Computed values

ordered In0.25Ga0.75As0.5Sb0.5 (C2, no. 5), Al on the Ga site (AlGa) (site 2 of 2), 1 of 12 replaced | r2SCAN0 | calculated largest gap near EF: 1.792 eV | calculated energy gap between occupied and unoccupied states: 1.792 eV
CaHfSiO5 (C2/c, no. 15), Bi on the Si site (BiSi), 1 of 4 replaced | PBEsol | calculated largest gap near EF: 2.576 eV | calculated energy gap between occupied and unoccupied states: 0.095 eV